Calculated properties

HSE06 gives a neutral C vacancy (site 2 of 3) in Hf4VC5 (No. 166) (cell size N_atoms = 30) a density of states within about 0.4 eV of the Fermi level of 0.167 states/eV per atom.

r2SCAN predicts that CsRbH2Cl4 (No. 97) has a computed band gap of 6.1 eV.

PET-OMat-S (machine-learned potential) predicts that La incorporated on the Sr sublattice in Sr2Ag4GaSn3 (No. 21) (1 in every 6 substituted) has a substitution energy of -0.4 eV.

HSE06 gives La incorporated on the Ca sublattice (9-fold site) in Ca5Cu2Cd (No. 69) (1 in every 20 substituted) (remark: doubtful: it includes the strain energy of another functional's geometry) a substitution energy of 0.1 eV.

rev-vdW-DF2 predicts that the PdAuIn2(110) surface (No. 225) (4.7 Å thick layer) has a work function of 4.7 eV.

r2SCAN gives a (101) film of Ta5W4Zn (about 13 Å thick ({510} on the underlying cubic axes), with Nb for the outermost Ta) a density of states within about 0.2 eV of the Fermi level of 0.660 states/eV per atom.

HSE06 gives neutral antisite Cr on the Ir sublattice (site 2 of 2) in TiCrIr6 (No. 187) (supercell size: 24 atoms, reference: pure elements) (remark: doubtful: it includes the strain energy of another functional's geometry) a formation energy of -1.1 eV.

HSE06 predicts that the SrNi2Ga2(100) surface (No. 129) (4.2 Å thick layer) has a work function of 2.3 eV.

HSE06+D3(BJ) gives TaNb2ReS8 (No. 44) a density of states within about 0.4 eV of the Fermi level of 0.318 states/eV per atom.

PBEsol gives a (110) film of NbWMo (about 8 Å thick ({10-10} on the underlying hexagonal axes), with Al for the outermost W) a density of states within about 0.2 eV of the Fermi level of 0.858 states/eV per atom.

r2SCAN+D3(BJ) gives Al substituting for Se in AgSe2NbO7 (Cmcm) (1 in 8) a net spin moment of the cell of 1 μB and a largest spin moment on one atom of 0.334 μB.

PBEsol predicts that Cl incorporated on the Se sublattice (site 2 of 2) in Cu2CdSnSSe3 (No. 8) (1 in every 12 substituted) (remark: doubtful: the moment doesn't fit the electron count, so bands are partly filled on this k-mesh) has a computed widest gap near the Fermi level of 0.350 eV and a computed gap between filled and empty levels of 0.000 eV.